Relaxed structures from a DFT study of these cases:
- a 2-atom Re cluster on α-cristobalite SiO2(101) with 4.9 single silanols per nm²
- a single Re adatom on α-cristobalite SiO2(101) with 4.9 single silanols per nm²
- a 3-atom Re cluster on α-cristobalite SiO2(101) with 4.9 single silanols per nm²
- a 4-atom Re cluster on α-cristobalite SiO2(101) with 4.9 single silanols per nm²
- a 5-atom Re cluster on α-cristobalite SiO2(101) with 4.9 single silanols per nm²
- a 6-atom Re cluster on α-cristobalite SiO2(101) with 4.9 single silanols per nm²

They can include metastable forms and reference structures, such as a clean host or a free molecule. Learned potentials proposed many of the starting structures, and made any amorphous part.

A slab (H16O64Re5Si32, net moment 3 μB), relaxed in rev-vdW-DF2 with the first 40 atoms held:
117
Lattice="12.8567 0 0 -2.0524 12.6918 0 0 0 26.8" pbc="T T F"
H 7.08 2.814 2
H 3.353 5.987 2
H -0.375 9.16 2
H 8.755 12.333 2
H 1.73 0.184 2.474
H 10.859 3.357 2.474
H 7.132 6.53 2.474
H 3.405 9.703 2.474
O 5.86 1.102 3.332
O 2.133 4.275 3.332
O 11.262 7.448 3.332
O 7.535 10.621 3.332
Si 6.589 2.542 3.355
Si 2.862 5.715 3.355
Si -0.866 8.888 3.355
Si 8.264 12.061 3.355
Si 2.254 0.294 3.843
O 9.267 0.518 3.774
Si 11.383 3.467 3.843
O 5.539 3.691 3.774
Si 7.656 6.64 3.843
O 1.812 6.864 3.774
Si 3.929 9.813 3.843
O 10.941 10.037 3.774
O 0 2.816 3.898
O 9.129 5.989 3.898
O 5.402 9.162 3.898
O 1.675 12.335 3.898
Si 5.232 0.017 4.345
O 2.383 1.84 4.29
Si 1.505 3.19 4.345
O 11.512 5.013 4.29
Si 10.634 6.363 4.345
O 7.785 8.186 4.29
Si 6.907 9.536 4.345
O 4.058 11.359 4.29
O 7.806 2.578 4.414
O 4.078 5.75 4.414
O 0.351 8.923 4.414
O 9.48 12.096 4.414
Si 9.1 1.714 4.872
O 10.414 2.67 4.892
Si 5.376 4.886 4.868
O 6.687 5.848 4.891
Si 1.65 8.059 4.866
O 2.96 9.019 4.893
Si 10.788 11.239 4.855
O -0.766 12.203 4.887
O 5.241 0.679 5.829
O 1.6 3.832 5.832
O 10.614 6.974 5.867
O 6.942 10.145 5.86
O 10.645 10.616 6.341
O 8.854 1.132 6.37
O 5.148 4.285 6.355
O 1.427 7.45 6.357
O 0.02 2.262 7.24
Si 4.653 0.448 7.32
Si 0.937 3.608 7.288
O 5.539 8.459 7.332
Si 6.307 9.891 7.333
O 9.261 5.301 7.401
Si 10.05 6.724 7.374
O 1.918 11.659 7.36
O -0.058 4.856 7.582
O 3.575 1.587 7.705
O 5.271 11.088 7.69
O 9.019 7.913 7.817
Si -1.64 10.928 7.837
O 10.911 0.604 7.95
Si 9.431 1.272 7.889
Si 5.702 4.434 7.88
Si 2.019 7.617 7.864
O 7.173 3.747 7.994
O 3.472 6.904 7.991
O -0.189 10.23 8.058
O -1.507 12.53 8.06
O 2.228 9.188 8.224
Si 12.415 1.103 8.273
O 9.584 2.828 8.343
O 5.897 6.002 8.289
O 5.875 0.514 8.388
Si 8.68 4.182 8.429
Si 4.991 7.344 8.38
Si 1.361 10.543 8.387
O 2.038 3.537 8.471
O 11.258 6.773 8.463
O 7.468 9.903 8.484
Si -0.268 5.905 8.801
Si 8.871 9.171 8.831
O 10.12 10.2 8.784
Si 5.063 12.257 8.813
O 8.46 0.47 8.916
Si 3.384 2.697 8.909
O 4.66 3.72 8.886
O 0.998 6.922 8.92
O 12.486 1.774 9.81
H -0.319 2.749 9.937
O 8.759 4.845 9.923
O 5.109 8.029 9.869
O 1.544 11.049 9.967
O -0.431 4.966 10.137
O 4.584 11.61 10.244
H 2.458 11.255 10.273
O 3.296 2.088 10.389
O 9.009 8.818 10.444
H 4.767 7.517 10.618
H 2.591 1.443 10.715
H 8.679 4.251 10.685
H 5.17 10.97 10.681
H 8.385 8.254 10.927
H -0.488 5.377 11.015
Re -0.193 11.514 11.34
Re 10.406 10.63 11.352
Re 0.047 0.379 11.465
Re 10.041 11.614 13.382
Re -0.643 12.444 13.43

A slab (H16O64Re6Si32, net moment 2 μB), relaxed in r2SCAN+rVV10 with the first 40 atoms held:
118
Lattice="12.8567 0 0 -2.0524 12.6918 0 0 0 26.8" pbc="T T F"
H 7.08 2.814 2
H 3.353 5.987 2
H -0.375 9.16 2
H 8.755 12.333 2
H 1.73 0.184 2.474
H 10.859 3.357 2.474
H 7.132 6.53 2.474
H 3.405 9.703 2.474
O 5.86 1.102 3.332
O 2.133 4.275 3.332
O 11.262 7.448 3.332
O 7.535 10.621 3.332
Si 6.589 2.542 3.355
Si 2.862 5.715 3.355
Si -0.866 8.888 3.355
Si 8.264 12.061 3.355
Si 2.254 0.294 3.843
O 9.267 0.518 3.774
Si 11.383 3.467 3.843
O 5.539 3.691 3.774
Si 7.656 6.64 3.843
O 1.812 6.864 3.774
Si 3.929 9.813 3.843
O 10.941 10.037 3.774
O 0 2.816 3.898
O 9.129 5.989 3.898
O 5.402 9.162 3.898
O 1.675 12.335 3.898
Si 5.232 0.017 4.345
O 2.383 1.84 4.29
Si 1.505 3.19 4.345
O 11.512 5.013 4.29
Si 10.634 6.363 4.345
O 7.785 8.186 4.29
Si 6.907 9.536 4.345
O 4.058 11.359 4.29
O 7.806 2.578 4.414
O 4.078 5.75 4.414
O 0.351 8.923 4.414
O 9.48 12.096 4.414
Si 5.372 4.891 4.84
Si 1.651 8.067 4.847
Si 9.1 1.722 4.857
O 10.408 2.671 4.867
O 6.681 5.842 4.865
O 2.954 9.021 4.864
Si 10.775 11.239 4.853
O -0.772 12.185 4.865
O 1.544 3.836 5.811
O 7.017 10.18 5.818
O 5.23 0.63 5.853
O 10.716 6.906 5.87
O 5.13 4.287 6.31
O 1.45 7.505 6.346
O 10.54 10.67 6.346
O 8.848 1.216 6.375
O 0.09 2.077 7.13
O 5.508 8.504 7.128
Si 0.884 3.486 7.234
Si 6.358 9.877 7.247
Si 4.633 0.401 7.344
O 9.208 5.3 7.344
Si 10.084 6.666 7.33
O 1.743 11.694 7.296
O -0.157 4.685 7.584
O 9.124 7.917 7.634
O 5.341 11.074 7.598
O 3.746 1.633 7.837
Si 5.633 4.517 7.819
Si 9.374 1.357 7.9
Si 1.965 7.687 7.867
Si 11.044 10.855 7.873
O 10.846 0.731 7.992
O 7.086 3.823 7.994
O 3.455 7.096 8.032
O -0.337 10.217 8.017
O 5.849 6.097 8.125
Si 12.38 1.107 8.306
Si 5.004 7.455 8.252
O 2.056 9.245 8.296
O -1.707 12.408 8.293
O 5.821 0.262 8.44
O 9.449 2.896 8.421
O 1.995 3.47 8.37
Si 8.579 4.251 8.396
O 7.473 9.795 8.413
Si 1.185 10.606 8.353
O 11.196 6.553 8.516
O 4.546 3.847 8.809
Si -0.251 5.783 8.76
O 0.934 6.863 8.8
Si 8.83 8.999 8.803
Si 5.121 12.16 8.766
O 8.396 0.513 8.875
O 10.041 10.065 8.86
Si 3.211 2.619 9.065
O 12.451 1.886 9.734
O 5.377 8.165 9.701
H 2.565 0.327 9.915
O 2.268 1.256 9.929
O 8.595 4.966 9.907
H 5.187 9.105 9.861
O 1.246 11.251 9.857
H 8.912 5.887 9.958
H -0.591 4.056 10.132
O 4.963 11.277 10.137
H 0.47 1.776 10.156
O -0.206 4.951 10.208
O 8.716 8.159 10.181
H 2.051 11.119 10.367
H 7.956 8.222 10.788
Re 4.693 4.26 10.878
H 5.271 11.638 10.972
Re 3.036 2.67 11.419
Re 6.849 5.004 11.44
Re 1.643 4.491 11.585
Re 3.398 6.03 11.587
Re 5.666 6.898 11.62

A slab (H16O64Re6Si32, net moment 2 μB), relaxed in r2SCAN+rVV10 with the first 40 atoms held:
118
Lattice="12.8567 0 0 -2.0524 12.6918 0 0 0 26.8" pbc="T T F"
H 7.08 2.814 2
H 3.353 5.987 2
H -0.375 9.16 2
H 8.755 12.333 2
H 1.73 0.184 2.474
H 10.859 3.357 2.474
H 7.132 6.53 2.474
H 3.405 9.703 2.474
O 5.86 1.102 3.332
O 2.133 4.275 3.332
O 11.262 7.448 3.332
O 7.535 10.621 3.332
Si 6.589 2.542 3.355
Si 2.862 5.715 3.355
Si -0.866 8.888 3.355
Si 8.264 12.061 3.355
Si 2.254 0.294 3.843
O 9.267 0.518 3.774
Si 11.383 3.467 3.843
O 5.539 3.691 3.774
Si 7.656 6.64 3.843
O 1.812 6.864 3.774
Si 3.929 9.813 3.843
O 10.941 10.037 3.774
O 0 2.816 3.898
O 9.129 5.989 3.898
O 5.402 9.162 3.898
O 1.675 12.335 3.898
Si 5.232 0.017 4.345
O 2.383 1.84 4.29
Si 1.505 3.19 4.345
O 11.512 5.013 4.29
Si 10.634 6.363 4.345
O 7.785 8.186 4.29
Si 6.907 9.536 4.345
O 4.058 11.359 4.29
O 7.806 2.578 4.414
O 4.078 5.75 4.414
O 0.351 8.923 4.414
O 9.48 12.096 4.414
Si 5.375 4.89 4.848
Si 1.649 8.062 4.846
Si 10.786 11.239 4.837
Si 9.099 1.719 4.852
O 10.408 2.668 4.866
O 6.679 5.847 4.865
O 2.952 9.02 4.866
O -0.776 12.202 4.861
O 5.251 0.688 5.811
O 1.575 3.824 5.828
O 10.618 6.973 5.85
O 6.934 10.147 5.845
O 8.866 1.147 6.346
O 5.162 4.295 6.328
O 1.446 7.46 6.329
O 10.654 10.608 6.311
Si 4.668 0.449 7.291
O 0.016 2.296 7.261
Si 0.945 3.625 7.294
Si 10.066 6.721 7.349
O 5.549 8.469 7.307
Si 6.311 9.892 7.312
O 1.915 11.68 7.296
O 9.297 5.301 7.378
O -0.018 4.872 7.624
O 3.606 1.583 7.69
O 5.295 11.085 7.683
Si 5.712 4.453 7.841
Si 2.03 7.646 7.825
O 9.028 7.898 7.775
Si -1.634 10.919 7.797
O 10.906 0.643 7.925
Si 9.428 1.291 7.857
O 7.183 3.792 7.953
O 3.476 6.947 7.966
O -0.176 10.261 8.005
O -1.54 12.52 7.974
O 2.231 9.217 8.15
Si 12.417 1.093 8.217
O 5.877 6.015 8.238
O 5.882 0.481 8.349
O 9.563 2.837 8.31
Si 4.995 7.359 8.344
Si 1.371 10.561 8.308
O 2.07 3.52 8.438
Si 8.686 4.199 8.393
O 11.278 6.795 8.411
O 7.492 9.895 8.428
O 10.139 10.164 8.729
O 4.68 3.724 8.831
Si -0.251 5.958 8.797
Si 8.879 9.157 8.763
Si 5.081 12.259 8.786
O 8.462 0.481 8.864
Si 3.417 2.705 8.864
O 1.004 6.977 8.871
O 12.574 1.612 9.793
O 5.133 8.037 9.818
O 8.766 4.865 9.868
O 1.584 11.088 9.871
H -0.337 2.555 10.011
O -0.422 5.104 10.165
H 2.494 11.243 10.187
O 4.62 11.639 10.215
O 3.356 2.112 10.341
O 9.019 8.819 10.367
H 8.635 4.312 10.641
H 4.776 7.564 10.573
H 2.727 1.454 10.712
H 5.246 11.15 10.757
H 8.347 8.405 10.914
H -0.534 5.569 10.999
Re 10.51 10.406 11.261
Re -0.053 11.249 11.327
Re 0.147 0.111 11.352
Re -0.999 10.081 13.227
Re 9.996 11.644 13.257
Re -0.58 12.468 13.342

A slab (H16O64Re6Si32, net moment 2 μB), relaxed in r2SCAN+rVV10 with the first 40 atoms held:
118
Lattice="12.8567 0 0 -2.0524 12.6918 0 0 0 26.8" pbc="T T F"
H 7.08 2.814 2
H 3.353 5.987 2
H -0.375 9.16 2
H 8.755 12.333 2
H 1.73 0.184 2.474
H 10.859 3.357 2.474
H 7.132 6.53 2.474
H 3.405 9.703 2.474
O 5.86 1.102 3.332
O 2.133 4.275 3.332
O 11.262 7.448 3.332
O 7.535 10.621 3.332
Si 6.589 2.542 3.355
Si 2.862 5.715 3.355
Si -0.866 8.888 3.355
Si 8.264 12.061 3.355
Si 2.254 0.294 3.843
O 9.267 0.518 3.774
Si 11.383 3.467 3.843
O 5.539 3.691 3.774
Si 7.656 6.64 3.843
O 1.812 6.864 3.774
Si 3.929 9.813 3.843
O 10.941 10.037 3.774
O 0 2.816 3.898
O 9.129 5.989 3.898
O 5.402 9.162 3.898
O 1.675 12.335 3.898
Si 5.232 0.017 4.345
O 2.383 1.84 4.29
Si 1.505 3.19 4.345
O 11.512 5.013 4.29
Si 10.634 6.363 4.345
O 7.785 8.186 4.29
Si 6.907 9.536 4.345
O 4.058 11.359 4.29
O 7.806 2.578 4.414
O 4.078 5.75 4.414
O 0.351 8.923 4.414
O 9.48 12.096 4.414
Si 5.376 4.893 4.848
Si 1.648 8.063 4.845
Si 10.78 11.233 4.849
Si 9.099 1.72 4.859
O 10.41 2.666 4.863
O 6.68 5.848 4.862
O 2.951 9.02 4.865
O -0.776 12.192 4.865
O 5.239 0.7 5.806
O 1.582 3.821 5.826
O 10.674 6.977 5.837
O 6.931 10.163 5.834
O 5.16 4.329 6.338
O 1.431 7.475 6.331
O 10.615 10.609 6.336
O 8.872 1.179 6.367
O -0.015 2.311 7.246
Si 4.636 0.474 7.279
Si 0.921 3.637 7.278
O 9.252 5.339 7.323
Si 10.055 6.739 7.304
O 5.528 8.521 7.321
Si 6.32 9.929 7.306
O 1.872 11.708 7.276
O -0.034 4.898 7.574
O 9.04 7.961 7.624
O 3.582 1.617 7.679
O 5.314 11.136 7.666
Si 1.995 7.669 7.832
Si -1.681 10.928 7.822
Si 9.383 1.36 7.895
Si 5.686 4.508 7.857
O 10.859 0.713 8.021
O 7.155 3.859 7.994
O 3.451 6.993 7.971
O -0.206 10.306 8.029
O -1.629 12.532 7.983
Si 12.382 1.142 8.243
O 2.176 9.242 8.168
O 5.84 0.499 8.346
O 9.521 2.906 8.335
O 5.844 6.069 8.274
Si 1.347 10.603 8.317
O 2.025 3.532 8.443
Si 8.662 4.277 8.408
O 11.225 6.783 8.421
Si 4.964 7.418 8.361
O 7.523 9.944 8.394
O 4.634 3.777 8.823
Si -0.284 5.955 8.768
Si 8.823 9.07 8.768
O 10.131 10.106 8.823
Si 5.051 12.292 8.772
O 8.401 0.546 8.887
Si 3.391 2.74 8.854
O 0.96 6.986 8.862
O -0.23 1.729 9.794
O 5.071 8.119 9.823
O 8.796 4.867 9.904
O 1.665 11.176 9.856
H -0.296 2.686 9.958
O -0.439 5.049 10.108
H 8.624 5.797 10.085
H 2.611 11.306 10.091
O 8.723 8.313 10.188
O 4.554 11.617 10.173
O 3.354 2.149 10.334
H 4.982 7.576 10.609
H 5.106 10.96 10.607
H 2.73 1.496 10.721
H -0.692 5.459 10.939
Re 10.731 10.641 10.893
H 8.956 8.774 11.027
Re 0.264 0.283 11.366
Re 0.102 11.425 11.353
Re -1.024 10.041 12.971
Re 9.948 11.581 12.982
Re -0.673 12.391 13.44

A slab (H16O64Re6Si32), relaxed in r2SCAN+rVV10 with the first 40 atoms held:
118
Lattice="12.8567 0 0 -2.0524 12.6918 0 0 0 26.8" pbc="T T F"
H 7.08 2.814 2
H 3.353 5.987 2
H -0.375 9.16 2
H 8.755 12.333 2
H 1.73 0.184 2.474
H 10.859 3.357 2.474
H 7.132 6.53 2.474
H 3.405 9.703 2.474
O 5.86 1.102 3.332
O 2.133 4.275 3.332
O 11.262 7.448 3.332
O 7.535 10.621 3.332
Si 6.589 2.542 3.355
Si 2.862 5.715 3.355
Si -0.866 8.888 3.355
Si 8.264 12.061 3.355
Si 2.254 0.294 3.843
O 9.267 0.518 3.774
Si 11.383 3.467 3.843
O 5.539 3.691 3.774
Si 7.656 6.64 3.843
O 1.812 6.864 3.774
Si 3.929 9.813 3.843
O 10.941 10.037 3.774
O 0 2.816 3.898
O 9.129 5.989 3.898
O 5.402 9.162 3.898
O 1.675 12.335 3.898
Si 5.232 0.017 4.345
O 2.383 1.84 4.29
Si 1.505 3.19 4.345
O 11.512 5.013 4.29
Si 10.634 6.363 4.345
O 7.785 8.186 4.29
Si 6.907 9.536 4.345
O 4.058 11.359 4.29
O 7.806 2.578 4.414
O 4.078 5.75 4.414
O 0.351 8.923 4.414
O 9.48 12.096 4.414
Si 9.112 1.723 4.838
Si 5.379 4.888 4.845
Si 10.768 11.239 4.846
O 10.408 2.683 4.858
O 6.673 5.853 4.862
Si 1.652 8.061 4.855
O 2.949 9.026 4.868
O -0.77 12.177 4.87
O 1.56 3.837 5.823
O 10.699 7.044 5.802
O 6.846 10.167 5.84
O 5.261 0.586 5.858
O 8.974 1.128 6.321
O 5.216 4.248 6.318
O 1.512 7.45 6.347
O 10.451 10.695 6.333
O 9.199 5.416 7.168
Si 10.03 6.795 7.242
O 0.267 2.09 7.256
Si 0.952 3.554 7.287
Si 4.707 0.457 7.365
Si 6.321 10.063 7.368
O 5.496 8.667 7.518
O 1.822 11.762 7.529
O 3.693 1.689 7.632
O -0.122 4.705 7.647
O 9.035 8.008 7.593
O -0.301 10.153 7.717
Si 9.549 1.444 7.801
Si 5.778 4.512 7.813
Si 11.083 10.814 7.812
O 5.394 11.301 7.803
Si 1.973 7.64 7.889
O 10.991 0.753 8.025
O 7.243 3.888 8.048
O 5.899 6.11 8.031
O 9.734 3.029 8.051
O 3.465 7.068 8.159
O 2.039 9.217 8.241
Si 8.785 4.313 8.283
Si 1.143 10.536 8.298
O -1.567 12.351 8.284
Si 12.531 1.062 8.364
O 2.122 3.622 8.408
O 11.198 6.748 8.36
Si 5.018 7.405 8.381
O 7.593 10.066 8.359
O 5.881 0.547 8.458
O 8.482 0.855 8.823
Si 3.474 2.815 8.775
O 4.737 3.825 8.846
Si -0.361 5.868 8.752
O 0.933 6.835 8.82
Si 8.82 9.112 8.758
O 10.166 10.011 8.872
Si 5.211 12.493 8.917
O -0.168 1.728 9.839
O 8.983 4.934 9.77
O 0.893 10.933 9.905
O 5.287 7.668 10.004
H 9.875 4.885 10.142
O 8.354 8.389 10.139
H 0.876 11.875 10.13
O 3.188 2.102 10.213
O -0.754 5.209 10.186
H 0.681 1.638 10.284
H 6.206 7.894 10.25
O 5.191 12.069 10.442
H -0.289 4.415 10.465
H 8.859 7.644 10.476
H 3.932 1.878 10.781
Re 3.985 8.581 11.509
Re 2.052 10.045 11.557
Re 4.273 10.951 11.72
Re 2.481 8.556 13.424
Re 4.716 9.471 13.628
Re 2.783 10.906 13.684
H 6.178 9.251 14.541

A slab (H16O64Re6Si32), relaxed in PBEsol with the first 40 atoms held:
118
Lattice="12.8567 0 0 -2.0524 12.6918 0 0 0 26.8" pbc="T T F"
H 7.08 2.814 2
H 3.353 5.987 2
H -0.375 9.16 2
H 8.755 12.333 2
H 1.73 0.184 2.474
H 10.859 3.357 2.474
H 7.132 6.53 2.474
H 3.405 9.703 2.474
O 5.86 1.102 3.332
O 2.133 4.275 3.332
O 11.262 7.448 3.332
O 7.535 10.621 3.332
Si 6.589 2.542 3.355
Si 2.862 5.715 3.355
Si -0.866 8.888 3.355
Si 8.264 12.061 3.355
Si 2.254 0.294 3.843
O 9.267 0.518 3.774
Si 11.383 3.467 3.843
O 5.539 3.691 3.774
Si 7.656 6.64 3.843
O 1.812 6.864 3.774
Si 3.929 9.813 3.843
O 10.941 10.037 3.774
O 0 2.816 3.898
O 9.129 5.989 3.898
O 5.402 9.162 3.898
O 1.675 12.335 3.898
Si 5.232 0.017 4.345
O 2.383 1.84 4.29
Si 1.505 3.19 4.345
O 11.512 5.013 4.29
Si 10.634 6.363 4.345
O 7.785 8.186 4.29
Si 6.907 9.536 4.345
O 4.058 11.359 4.29
O 7.806 2.578 4.414
O 4.078 5.75 4.414
O 0.351 8.923 4.414
O 9.48 12.096 4.414
Si 5.38 4.895 4.839
Si 9.107 1.722 4.878
O 10.416 2.675 4.882
O 6.688 5.85 4.882
Si 1.649 8.068 4.853
O 2.964 9.014 4.882
Si 10.779 11.235 4.874
O -0.766 12.187 4.881
O 1.515 3.847 5.81
O 7.013 10.154 5.841
O 5.19 0.638 5.859
O 10.744 6.892 5.888
O 5.156 4.281 6.311
O 8.902 1.233 6.419
O 1.395 7.522 6.358
O 10.565 10.672 6.384
O 5.492 8.507 7.214
O 0.191 2.066 7.272
Si 0.95 3.499 7.28
Si 6.37 9.87 7.292
O 1.8 11.611 7.319
Si 4.602 0.367 7.358
O 9.334 5.263 7.436
Si 10.172 6.652 7.382
O 5.358 11.08 7.632
O -0.123 4.67 7.665
O 9.168 7.884 7.673
Si 5.734 4.509 7.798
O 3.575 1.494 7.882
O 7.199 3.845 7.937
O 3.444 7.008 7.929
Si 1.976 7.684 7.86
Si 11.075 10.82 7.927
Si 9.437 1.349 7.959
O 10.919 0.731 8.069
O 5.879 6.096 8.133
O -0.308 10.153 8.08
O 2.174 3.61 8.303
Si 4.958 7.411 8.273
O 2.12 9.222 8.348
O 5.841 0.33 8.416
Si 12.463 1.083 8.442
Si 1.214 10.575 8.422
O -1.639 12.365 8.382
O 9.51 2.871 8.543
Si 8.658 4.238 8.487
O 7.48 9.746 8.466
O 11.284 6.574 8.589
O 4.718 3.685 8.752
Si -0.17 5.774 8.845
Si 5.119 12.191 8.782
O 8.437 0.496 8.917
O 1.012 6.872 8.87
Si 8.85 8.951 8.859
O 10.061 10.028 8.92
Si 3.333 2.678 9.036
O 5.103 8.1 9.805
O -0.245 1.789 9.893
H 5.015 9.075 9.936
O 1.262 11.219 9.93
O 8.633 4.965 10.009
H 8.933 5.906 10.023
O 4.887 11.315 10.161
H -0.215 4.064 10.348
O 0.065 5.01 10.308
O 8.718 8.138 10.264
H 2.151 11.379 10.294
H 0.49 1.413 10.483
H 7.847 7.83 10.625
H 2.181 0.011 10.872
Re 4.975 3.897 10.854
H 5.084 11.754 11.005
Re 2.375 4.647 11.155
O 1.83 0.831 11.286
Re 2.929 2.446 11.321
Re 5.155 6.447 11.274
Re 6.884 5 11.468
Re 4.018 5.022 12.715

A slab (H16O64Re6Si32), relaxed in rev-vdW-DF2 with the first 40 atoms held:
118
Lattice="12.8567 0 0 -2.0524 12.6918 0 0 0 26.8" pbc="T T F"
H 7.08 2.814 2
H 3.353 5.987 2
H -0.375 9.16 2
H 8.755 12.333 2
H 1.73 0.184 2.474
H 10.859 3.357 2.474
H 7.132 6.53 2.474
H 3.405 9.703 2.474
O 5.86 1.102 3.332
O 2.133 4.275 3.332
O 11.262 7.448 3.332
O 7.535 10.621 3.332
Si 6.589 2.542 3.355
Si 2.862 5.715 3.355
Si -0.866 8.888 3.355
Si 8.264 12.061 3.355
Si 2.254 0.294 3.843
O 9.267 0.518 3.774
Si 11.383 3.467 3.843
O 5.539 3.691 3.774
Si 7.656 6.64 3.843
O 1.812 6.864 3.774
Si 3.929 9.813 3.843
O 10.941 10.037 3.774
O 0 2.816 3.898
O 9.129 5.989 3.898
O 5.402 9.162 3.898
O 1.675 12.335 3.898
Si 5.232 0.017 4.345
O 2.383 1.84 4.29
Si 1.505 3.19 4.345
O 11.512 5.013 4.29
Si 10.634 6.363 4.345
O 7.785 8.186 4.29
Si 6.907 9.536 4.345
O 4.058 11.359 4.29
O 7.806 2.578 4.414
O 4.078 5.75 4.414
O 0.351 8.923 4.414
O 9.48 12.096 4.414
Si 5.378 4.89 4.848
Si 9.105 1.716 4.877
O 10.414 2.676 4.893
O 6.688 5.85 4.892
Si 1.649 8.064 4.86
O 2.965 9.014 4.892
Si 10.78 11.234 4.876
O -0.765 12.19 4.891
O 1.522 3.857 5.811
O 6.988 10.171 5.843
O 5.197 0.658 5.851
O 10.718 6.916 5.889
O 5.163 4.253 6.318
O 8.885 1.167 6.395
O 1.396 7.491 6.357
O 10.575 10.642 6.377
O 5.539 8.47 7.228
O 0.198 2.064 7.259
Si 0.952 3.505 7.283
Si 6.366 9.873 7.305
O 1.87 11.587 7.321
Si 4.62 0.374 7.352
O 9.332 5.245 7.414
Si 10.142 6.658 7.385
O -0.132 4.668 7.672
O 9.115 7.863 7.731
O 5.309 11.04 7.685
Si 5.753 4.448 7.809
Si 9.474 1.275 7.916
O 3.551 1.473 7.863
O 3.472 6.945 7.906
Si 2.003 7.636 7.855
Si -1.725 10.797 7.905
O 10.954 0.632 7.983
O 7.22 3.773 7.952
O -0.25 10.116 8.037
O 5.911 6.036 8.16
O 2.17 3.608 8.321
Si 4.988 7.356 8.261
O 2.185 9.179 8.33
O -1.558 12.351 8.338
O 5.873 0.393 8.399
Si 12.481 1.036 8.398
O 9.591 2.817 8.444
Si 8.704 4.167 8.446
Si 1.273 10.533 8.407
O 7.503 9.802 8.46
O 11.265 6.584 8.587
O 4.732 3.642 8.777
Si 5.112 12.202 8.804
O 8.479 0.455 8.91
Si -0.191 5.776 8.853
O 1.021 6.849 8.874
Si 8.862 8.995 8.885
O 10.115 10.026 8.911
Si 3.324 2.647 9.038
O 5.126 7.994 9.819
O 12.553 1.726 9.867
O 1.304 11.155 9.927
O 8.71 4.819 10.004
H 4.947 8.947 9.976
H 9.197 5.663 10.103
O 4.832 11.389 10.214
O -0.017 5.032 10.331
H 2.182 11.32 10.313
H -0.336 4.105 10.391
O 8.74 8.307 10.353
H 0.394 1.358 10.485
H 7.915 7.865 10.653
Re 5.004 3.79 10.911
H 0.086 12.596 10.932
H 4.984 11.874 11.043
O 1.809 0.737 11.331
Re 2.928 2.347 11.329
Re 2.413 4.58 11.254
Re 5.206 6.341 11.368
Re 6.938 4.878 11.525
Re 4.074 4.904 12.818

A slab (H16O64Re6Si32, net moment 2 μB), relaxed in PBEsol with the first 40 atoms held:
118
Lattice="12.8567 0 0 -2.0524 12.6918 0 0 0 26.8" pbc="T T F"
H 7.08 2.814 2
H 3.353 5.987 2
H -0.375 9.16 2
H 8.755 12.333 2
H 1.73 0.184 2.474
H 10.859 3.357 2.474
H 7.132 6.53 2.474
H 3.405 9.703 2.474
O 5.86 1.102 3.332
O 2.133 4.275 3.332
O 11.262 7.448 3.332
O 7.535 10.621 3.332
Si 6.589 2.542 3.355
Si 2.862 5.715 3.355
Si -0.866 8.888 3.355
Si 8.264 12.061 3.355
Si 2.254 0.294 3.843
O 9.267 0.518 3.774
Si 11.383 3.467 3.843
O 5.539 3.691 3.774
Si 7.656 6.64 3.843
O 1.812 6.864 3.774
Si 3.929 9.813 3.843
O 10.941 10.037 3.774
O 0 2.816 3.898
O 9.129 5.989 3.898
O 5.402 9.162 3.898
O 1.675 12.335 3.898
Si 5.232 0.017 4.345
O 2.383 1.84 4.29
Si 1.505 3.19 4.345
O 11.512 5.013 4.29
Si 10.634 6.363 4.345
O 7.785 8.186 4.29
Si 6.907 9.536 4.345
O 4.058 11.359 4.29
O 7.806 2.578 4.414
O 4.078 5.75 4.414
O 0.351 8.923 4.414
O 9.48 12.096 4.414
Si 9.101 1.717 4.868
O 10.413 2.67 4.881
Si 5.377 4.889 4.861
O 6.685 5.849 4.881
Si 1.652 8.062 4.858
O 2.959 9.021 4.882
Si 10.789 11.238 4.854
O -0.769 12.202 4.878
O 5.248 0.709 5.808
O 1.595 3.814 5.838
O 10.613 6.954 5.87
O 6.934 10.137 5.86
O 10.659 10.622 6.345
O 8.872 1.149 6.374
O 5.158 4.308 6.353
O 1.439 7.474 6.355
Si 4.667 0.467 7.295
O -0.044 2.333 7.266
Si 0.938 3.63 7.3
Si 6.327 9.894 7.342
O 1.95 11.676 7.302
O 9.262 5.323 7.449
Si 10.068 6.727 7.384
O 5.564 8.468 7.372
O 0.002 4.913 7.593
O 3.584 1.583 7.706
O 5.296 11.088 7.708
O 9.062 7.941 7.809
Si -1.611 10.971 7.83
Si 9.418 1.298 7.901
Si 5.691 4.457 7.882
Si 2.027 7.657 7.858
O 10.898 0.639 7.996
O 7.161 3.778 8.004
O 3.474 6.942 7.992
O -0.155 10.29 8.032
O -1.514 12.582 7.964
O 2.244 9.226 8.203
O 5.896 0.535 8.345
Si 12.409 1.13 8.258
O 5.878 6.014 8.311
O 9.554 2.847 8.361
Si 4.987 7.362 8.408
Si 1.396 10.587 8.351
O 2.035 3.502 8.477
Si 8.66 4.205 8.461
O 11.279 6.789 8.459
O 7.51 9.927 8.466
Si -0.236 5.95 8.813
Si 8.905 9.193 8.811
O 10.163 10.227 8.794
Si 5.061 12.272 8.8
O 8.454 0.48 8.922
Si 3.393 2.689 8.908
O 4.647 3.729 8.869
O 1.007 6.99 8.923
O -0.275 1.697 9.825
O 5.099 8.041 9.891
O 1.658 11.142 9.904
H -0.247 2.663 10.008
O 8.734 4.849 9.954
O -0.388 5.032 10.154
H 2.601 11.319 10.177
O 4.508 11.65 10.214
O 3.334 2.096 10.389
O 9.069 8.877 10.423
H 4.75 7.533 10.64
H 8.587 4.265 10.714
H 5.069 11.041 10.723
H 2.699 1.416 10.771
H -0.463 5.47 11.019
H 8.401 8.491 11.011
Re 10.584 10.516 11.208
Re 0.21 0.223 11.344
Re 0.027 11.354 11.313
Re -0.941 10.163 13.184
Re 10.052 11.723 13.221
Re -0.53 12.544 13.339
